Calculated properties

[PBEsol] W occupying an Al site at the coincidence-site-lattice Σ7 (321)[-111] symmetric tilt boundary in CsCl-type NiAl, one solute atom per 0.92 nm² (remark: not checked against measurements): segregation energy from a substitutional site in bulk NiAl (negative if bound) (most stable site) = -0.39 eV